According to transition-state theory on HSE06-D3(BJ)//r2SCAN+rVV10, MoOF4 adsorbed on a-Si3N4 with 4.3 NH2/nm² and 4.3 NH/nm² (1.16 nm² surface unit cell) (remark: not checked against measurements; an electron probably moves on adsorption; one patch of a glass that a learned potential made; the slab has a lower form) has a Arrhenius activation energy of molecular desorption (250 °C) of 1.49 eV, a log10 of the rate constant of molecular desorption in s⁻¹ (150 °C) of -0.7, a log10 of the rate constant of molecular desorption in s⁻¹ (250 °C) of 2.7, a log10 of the rate constant of molecular desorption in s⁻¹ (350 °C) of 5.0 and a log10 of the rate constant of molecular desorption in s⁻¹ (450 °C) of 6.6. At the transition-state theory on optB88-vdW//r2SCAN+rVV10 level, 1,2-ethanedithiol adsorbed on SiOCH model surface of methylated a-SiO2 (2.8 Si-CH3/nm², 1.4 OH/nm²) (1.45 nm² surface unit cell) (remark: not checked against measurements; one patch of a glass that a learned potential made; the slab may have a lower form) shows a Arrhenius activation energy of molecular desorption (250 °C) of 0.87 eV, a log10 of the rate constant of molecular desorption in s⁻¹ (150 °C) of 6.0, a log10 of the rate constant of molecular desorption in s⁻¹ (250 °C) of 8.0, a log10 of the rate constant of molecular desorption in s⁻¹ (350 °C) of 9.3 and a log10 of the rate constant of molecular desorption in s⁻¹ (450 °C) of 10.2. At the transition-state theory on optB88-vdW//r2SCAN+rVV10 level, tetrakis(tert-butoxo)hafnium adsorbed on a full inhibitor layer of butanethiol (bound by BuSH → C4H9* + S* + ½ H2; 2.7 per nm²) on W(110) (clean surface) (1.48 nm² surface unit cell) (remark: not checked against measurements; the inhibitors move aside, over an unknown barrier; with estimated vibrations) shows a Arrhenius activation energy of molecular desorption (250 °C) of 1.18 eV, a log10 of the rate constant of molecular desorption in s⁻¹ (150 °C) of 6.7, a log10 of the rate constant of molecular desorption in s⁻¹ (250 °C) of 9.5 and a log10 of the rate constant of molecular desorption in s⁻¹ (350 °C) of 11.3.